DFT results

Q: What does r²SCAN-D4/SMD//B3LYP-D4 with 12 explicit outer waters give for NH3 binding to [Co(NH3)5(H2O)]³⁺ in water (giving [Co(NH3)6]³⁺ + H2O) (remark: the same calculation in ωB97M-V/SMD missed its lab check; the method's mean absolute error on like measurements is 1.9 log units)?
A: The log10 of the stability constant at 25 °C is 5.8.

Q: What does r²SCAN with half a core hole give for an O atom (neighbours Zn at 1.93 Å (which has 4 O), Zn at 1.96 Å (2 O), Zn at 1.97 Å (5 O), In at 2.12 Å (5 O); 3.06 Å from the defect) at an O vacancy (charge 0; the missing O was bonded to 1 In and 3 Zn; nearest metals Zn at 1.4 Å, Zn at 1.8 Å, Zn at 1.9 Å, In at 2.3 Å and Zn at 3.0 Å) in amorphous In-Zn mixed oxide with a molar In-to-Zn ratio of 1:1 (broadening of 1 eV, energy axis shifted so the ZnO peak matches experiment) (remark: such values missed their lab check; a learned potential made the glass)?
A: The rising-edge energy at 0.25 Mb in the O K-edge absorption spectrum is 532.02 eV, the spectral centroid E_c of the oxygen K-edge absorption in the range 528 to 548 eV is 538.97 eV, the O K-edge XAS peak position (1st of 2 peaks) is 537.5 eV and the photon energy of O K-edge absorption peak 2 of 2 is 544.9 eV.

Task: estimate the PBE0-D3(BJ) on r²SCAN+rVV10 geometries result for the reaction Si-O + HF → Si-F + H-O of one molecule with one Si-O bond in fluorosilicate glass (SiOF) with 7 atomic percent fluorine (model composition Si36F8O68) (scission of a representative 1.62 Å bond, with 4 O around the attacked silicon and 2 Si subtending 142° at the leaving oxygen) (remark: barely checked against measurements; the glass is a bond-switching model; probably about 0.2 eV too low, to judge by coupled cluster on molecules).
Answer: energy of the activated complex relative to the free gas and the bare glass 1.10 eV and energy barrier relative to the most stable pre-reaction complex at the bond 1.51 eV

Q: What does r²SCAN+rVV10 give for lone vanadium adatom on suspended monolayer graphene with a carbon monovacancy (at its adsorption site) (remark: this method missed its lab check)?
A: The distance of the atom from the monolayer mid-plane is 1.29 Å.

Q: What does r²SCAN (VASP) give for S_Ge at the (111) intrinsic stacking fault in Ge [Fd-3m] (defect charge of 0)?
A: The defect relaxation volume away from the fault, in the bulk-like region is 6.8 Å3.

Task: estimate the PBEsol at r²SCAN's lattice result for interstitial C next to interstitial O in 4H-SiC [P63mc] (4H polytype, charge 0, C1 symmetry, local vibrational mode: the 3rd highest of 6, shared by the defect's C and O).
Answer: mode frequency (harmonic) 1012 1/cm

Task: estimate the rev-vdW-DF2//r²SCAN+rVV10 result for the reaction NH3(g) → NH2* + H* (dissociative adsorption; NH2 goes to the Al rest atom and H to the Al adatom) at an adatom and the nearest rest atom (bare Al and bare Al) on clean Al-adatom-reconstructed AlN(0001)-2×2 (A_cell = 1.00 nm²) (remark: r2SCAN+rVV10 missed its lab check on barriers).
Answer: barrier height ΔE‡ referenced to the adsorbed reactant state 0.85 eV, E_TS relative to the separated reactants -1.09 eV and reverse barrier 0.87 eV

Task: estimate the a mean-field microkinetic model on rev-vdW-DF2 (worse than guessing on published processes) result for ABC-type thermal ALD of RuSi (A = RuCl4, B = SiHCl3, C = H2) on the Ru/Si termination of CsCl-type RuSi(110) (doses: 10 Pa for 2 s then 100 Pa for 10 s then 100 Pa for 10 s, with 5 s purges) (remark: this model missed its lab check; growth from the precursor alone may be false; some by-products' volatility is assumed; self-limited growth; the amount may depend on the film's assumed reach).
Answer: net Ru growth per cycle at 300 °C 6.5 atoms/nm² and net Si growth per cycle at 300 °C 8.1 atoms/nm²

Task: estimate the PBEsol + defect scattering theory result for interstitial Ir in IrSi [Pnma] (remark: not checked against measurements; the crystal distorts easily, so it may depend on the cell; only the initial slope, as a whole at.% may add far less; may depend on the cell's size; may not be converged with the cell's size).
Answer: direction-averaged residual resistivity per atomic percent in the dilute limit 175 μΩ cm per at.%

Q: What does ωB97M-V/SMD//B3LYP-D4 give for the aqueous cleavage of the In-O bond of In(OH)2(H2O)-OIn(OH)2(H2O) (a cluster model of In2O3) by two HF (3 further explicit waters, etchant at 1 mol/L, its parts already together, a path on which the metal first binds the new group) (remark: this method missed its lab check; includes the metal's uptake of water; the metal may hold too few waters; forms with a further bridge, which can be much lower, were left out)?
A: The ΔG(separated reactants → reactant complex) at 25 °C is -78.5 kJ mol⁻¹, the ΔG_TS1 referenced to the separate reactants (In–F bond making and H transfer, T = 25 °C) is -59.3 kJ mol⁻¹, the free energy at 25 °C of the intermediate with the bond unbroken and a new non-aqua ligand on the metal centre, relative to the isolated reactants is -112.1 kJ mol⁻¹, the G_rel(TS2) at 25 °C (In–O bond rupture, isolated reactants = 0) is -70.3 kJ mol⁻¹ and the Gibbs free energy change from the separated reactants to the product complex at 25 °C is -87.4 kJ mol⁻¹.

Q: What does r²SCAN-D4//PBE0-D3(BJ) give for the gas-phase reaction InCl2(NHEt) → InCl2 + NHEt (remark: not checked against measurements)?
A: The bond strength as the dissociation enthalpy at T = 298 K is 233.3 kJ mol⁻¹.

Task: estimate the r²SCAN + a Boltzmann size-effect model result for L12 Al3Lu [Pm-3m] (J ∥ [001] on (110), single crystal, Fuchs-Sondheimer-type diffuse surfaces with p = 0) (remark: not checked against measurements; its bulk resistivity comes from a calculation that missed its lab check).
Answer: 295 K resistivity of a square nanowire, 5 nm × 5 nm cross-section 39.2 micro-ohm cm, 295 K resistivity of a square nanowire, 10 nm × 10 nm cross-section 22.8 micro-ohm cm and 295 K resistivity of a square nanowire, 20 nm × 20 nm cross-section 14.5 micro-ohm cm

Task: estimate the HSE06 ΔSCF on r²SCAN+rVV10 geometries result for a surface O atom (bonded to H and Si, and to La of the adsorbate; 0.1 Å above the adsorbate-free surface's top heavy atom) beside intact adsorbed LaCp3 on SiO2(101) (α-cristobalite, single SiOH: 4.9 nm⁻²) (θ = 0.61 nm⁻²) (remark: its lab check passed, but had no case like this).
Answer: O 1s BE (vs. E_vac of the adsorbate-free surface, one-point calibration to experiment) 538.74 eV and oxygen 1s core-electron binding energy shift (ΔCEBE) from the same level in the substrate 0.79 eV

Task: estimate the PBE0-D3(BJ) result for gaseous GeH3Cl.
Answer: R(Ge-H), central atom-ligand 1.522 Å, R(Ge-Cl), central atom-ligand 2.154 Å, intrinsic atomic orbital charge on the central Ge 0.58 e and net atomic charge of the central germanium atom by Bader partitioning 1.54 e

Q: What does RPBE on rescaled PBEsol geometries give for the (112) face of Cu [Fm-3m] (unreconstructed (111) vicinal) (remark: not checked against measurements)?
A: The surface energy γ is 1.26 J/m^2.
In the lab, Cu (Fm-3m) shows a mean surface energy of 1.65 J/m² (solid-vapor).

Task: estimate the a collision-limit estimate on r²SCAN-D4//PBE0-D3(BJ) result for the gas-phase reaction SiH3(NEtMe) → SiH3 + NEtMe (remark: not checked against measurements).
Answer: common logarithm of an upper bound on the high-pressure-limit rate constant in s⁻¹ at 200 °C -18.2, common logarithm of an upper bound on the high-pressure-limit rate constant in s⁻¹ at 300 °C -11.7 and common logarithm of an upper bound on the high-pressure-limit rate constant in s⁻¹ at 400 °C -7.2

Task: estimate the PBEsol ΔSCF on r²SCAN+rVV10 geometries result for a C atom (in CH3O; bonded to 3 H and O) of reacted SiMe3(OMe) (split into C3H9Si (on O) and CH3O (on Hf)) on hydroxyl-covered monoclinic HfO2(-111) with OH densities of 2.3 nm⁻² (terminal) and 2.3 nm⁻² (bridging) (θ = 0.76 nm⁻²) (remark: its lab check passed, but had no case like this; other products may be lower).
Answer: C 1s BE (vs. E_vac of the adsorbate-free surface, one-point calibration to experiment) 291.10 eV

Q: What does PBEsol + Boltzmann transport with a constant mean free path give for AgBiO3 [R-3] (relaxed using the r2SCAN functional) (remark: not checked against measurements)?
A: The relative resistivity change in a transverse magnetic field (orbital effect, averaged over three axes, B times mean free path of 100 T nm) is 1.0 %, the relative resistivity change in a transverse magnetic field (orbital effect, averaged over three axes, B times mean free path of 1000 T nm) is 44 %, the longitudinal orbital magnetoresistance Δρ/ρ at Bℓ = 100 T nm, averaged over three axes is 0.44 % and the longitudinal orbital magnetoresistance Δρ/ρ at Bℓ = 1000 T nm, averaged over three axes is 12 %.

Task: estimate the ωB97M-V//ωB97X-D3(BJ) result for gaseous Ir(O)H⁻ (anion of: hydridooxoiridium).
Answer: spin multiplicity of the ground state 2

Q: What does r²SCAN ΔSCF on r²SCAN+rVV10 geometries give for a surface O atom (bonded to H and Zr; accepting an H bond from O; 0.8 Å above the adsorbate-free surface's top heavy atom) beside intact adsorbed EtOH on hydroxylated m-ZrO2(-111) at a bridging OH coverage of 4.5 nm⁻² (θ = 0.75 nm⁻²) (remark: its lab check passed, but had no case like this; a bond of the surface opens)?
A: The O 1s BE (vs. E_vac of the adsorbate-free surface, one-point calibration to experiment) is 535.81 eV, the oxygen 1s core-electron binding energy shift (ΔCEBE) from the same level in the substrate is 1.15 eV, the initial-state component of the O 1s binding energy shift with respect to the substrate line is -0.08 eV and the final-state (screening) contribution to the O 1s binding energy shift from the substrate line is 1.23 eV.

Task: estimate the r²SCAN+rVV10 result for the reaction O-H* + O-AlCl2* → (O)2AlCl* + HCl (later ligand exchange; following O-H* + AlCl3 → O-AlCl2* + HCl; the grafted Al is bonded to one O and two OH of the surface) on hydroxyl-covered α-Al2O3(0001) surface bearing 15.3 bridging OH groups nm⁻² (in-plane supercell area 1.37 nm²) (remark: the saddle covers only part of the step).
Answer: transition-state interatomic distance of the H–Cl bond made in the reaction 1.65 Å, TS bond length of the O–H bond that is cleaved 1.13 Å, TS bond length of the Al–Cl bond that is cleaved 3.39 Å and lower bound on the TS imaginary frequency 48 1/cm

Task: estimate the ωB97M-V//ωB97X-D3(BJ) result for the gas-phase dissociation SiMe2(NiPr2)⁻ → SiMe(NiPr2) + CH3⁻ (remark: not checked against measurements).
Answer: dissociation energy D_0 2.92 eV

Q: What does r²SCAN-D4//ωB97X-D3(BJ) give for dissociative ionization of gaseous Pd(CO)3 to Pd(CO)2⁺ + CO + 2e⁻ by electron impact (remark: not checked against measurements)?
A: The thermodynamic threshold (T = 0 K) is 9.67 eV.

Task: estimate the r²SCAN+rVV10//rev-vdW-DF2 result for AlHF2 adsorbed on the Al/Ir termination of IrAl(110) (remark: the same calculation in rev-vdW-DF2 missed its lab check on binding energies; a bond is so stretched that an adsorbate may be little more than its pieces).
Answer: adsorption Gibbs free energy ΔG_ads(T, p) at T = 200 °C and p = 10 Pa, harmonic approximation -2.22 eV, adsorption Gibbs free energy ΔG_ads(T, p) at T = 300 °C and p = 10 Pa, harmonic approximation -1.96 eV and adsorption Gibbs free energy ΔG_ads(T, p) at T = 400 °C and p = 10 Pa, harmonic approximation -1.71 eV

Q: What does PBE0-D3(BJ)//ωB97X-D3(BJ) give for gaseous CoCp(CO)(N2) (name: carbonyl(cyclopentadienyl)(dinitrogen)cobalt) (remark: not checked against measurements; the double hybrid and the other functionals disagree; the ion is at best metastable)?
A: The anion vertical electron detachment energy (VEDE) is 1.14 eV.

Q: What does B2GP-PLYP-D3(BJ)//ωB97X-D3(BJ) give for the gas-phase dissociative ionization e⁻ + TiCl3(OtBu) → TiCl3⁺ + OtBu + 2 e⁻ (remark: not checked against measurements)?
A: The thermodynamic threshold (T = 0 K) is 13.30 eV.

Q: What does PBEsol + Landauer transport give for Si in fcc Rh (at the Σ5 (001) twist GB) (dopant on Rh site, 1.38 dopant atoms/nm²) (remark: the same calculation in r2SCAN missed its lab check on pure metals' clean boundaries; may not be converged)?
A: The additional specific resistance due to the solute is 0.011 fΩ m², the RA product is 0.432 fΩ m², the 1 − T̄ (T̄ = mean electron transmission probability) is 50.6 % and the Landauer conductance per unit area is 1.170 ×10¹⁵ S/m².

Task: estimate the ωB97M-V//r²SCAN+rVV10 result for benzotriazole adsorbed on bare Si(100), with buckled dimers (p(2×2)) (not dissociated, surface concentration 0.85E14 cm-2) (remark: the same calculation in r2SCAN+rVV10 missed its lab check).
Answer: adsorption energy, defined as E(adsorbate/surface) − E(surface) − E(free adsorbate) -2.47 eV

Task: estimate the r²SCAN+rVV10 with PBEsol's Born charges and ε∞ result for Ruddlesden-Popper Ca3Ti2O7 ((001) film at -2% biaxial strain, space group Cmc21, the ideal Ruddlesden-Popper cell's axes a ≤ b, single domain at 0 K and fixed strain) (remark: this method missed its lab check; the cell is polar, so this may be a frozen ferroelectric's response).
Answer: large-signal out-of-plane permittivity over ±1 MV/cm 29.3, through-thickness polarization induced by a 1 MV/cm field 2.51 μC/cm2 and energy-storage density W at 1 MV/cm normal to the film 1.25 J/cm³

Q: What does LAK on r²SCAN geometries give for a Ga atom (with a share of the trapped electrons; neighbours O at 1.87, 1.87 and 1.88 Å; nearest metal In at 2.60 Å; 3.42 Å from the defect) at interstitial H (charge -1; as a hydroxyl; nearest metals Zn at 2.3 Å, In at 2.6 Å, Zn at 2.9 Å, In at 2.9 Å and Ga at 2.9 Å) in amorphous InGaZnO4 with a low mass density of 5.53 g cm⁻³ (remark: such values missed their lab check; a learned potential made the glass; metals trap two of the electrons, and in HSE06 such forms are almost never as stable as charge +1; the sign means little, as η is near 1)?
A: The C_Q(⁷¹Ga) is -15.6 MHz and the η (EFG) is 0.83.

Q: What does RPBE//rev-vdW-DF2 give for CH3I(a) → CH3(a) + I(a) on Al3Sc(111)-Al/Sc?
A: The activation energy (E_a) relative to the adsorbed reactant state is 0.79 eV and the apparent activation barrier, referenced to the gas-phase reactant is 0.56 eV.

Task: estimate the scalar-relativistic r²SCAN result for an isolated pair of neutral In and Xe atoms (lowest electronic state found).
Answer: E_HOMO at R = 0.35 Å -1.41 eV, E_HOMO at R = 0.4 Å -1.68 eV, E_HOMO at R = 0.45 Å -3.50 eV, E_HOMO at R = 0.5 Å -4.97 eV, E_HOMO at R = 0.6 Å -5.30 eV and E_HOMO at R = 0.7 Å -4.42 eV